DFT results

Compound & Symmetry & Case & experiment & Theory & Mean electron mass [m_e] \\
\hline
Mg$_{3}$Hf$_{2}$O$_{7}$ & Cmc2$_{1}$, no. 36 & +4.5% isotropic strain within the (001) plane & - & GGA-PBEsol & 0.40 \\
GaAlO$_{3}$ & R3c, no. 161 & -1% isotropic strain within the (0001) plane & - & GGA-PBE & 0.33 \\
Ge$_{3}$N$_{4}$ & P31c, no. 159 & under biaxial strain of +2% in the (0001) plane, other dimensions fixed & - & GGA-PBEsol & 0.23 \\
cubic PbTiO$_{3}$ & Pm$\bar{3}$m, no. 221 & at p = 4 GPa & - & LDA & 0.63 \\
CdHgZr2S6 & R32 & +1.6% biaxial strain in the (0001) plane & - & GGA-PBEsol & 0.40 \\
GaAl$_{2}$P$_{3}$ & P3m1, no. 156 & -0.8% isotropic strain within the (0001) plane & - & PBEsol+D3 & 0.32 \\
ZrSnGeSi$_{3}$N$_{8}$ & R3m, no. 160 & uniaxially strained by -1.2% along [0001] & - & LDA & 0.27 \\
alpha-Si$_{3}$N$_{4}$ & P31c, no. 159 & +0.5% isotropic strain within the (11$\bar{2}$0) plane & Si3N4 (amorphous): electron mass = 0.5 m_e (film, approximate value) & GGA-PBEsol & 0.70 \\